Simulation summary

formula	system	functional	remark	adsorption energy before reaction (negative if bound) [eV]	reaction energy with the separated reactants as the zero of energy, to the product [eV]
2×2 adatom structure of clean Ge(111)	reaction SiH2I2(g) → SiH2I* + I* (dissociative adsorption; SiH2I goes to the Ge rest atom and I to the Ge adatom) at an adatom and the nearest rest atom (bare Ge and bare Ge), surface cell area 1.66 nm²	HSE06-D3(BJ)//r2SCAN+rVV10	not checked against measurements	-0.82	-1.97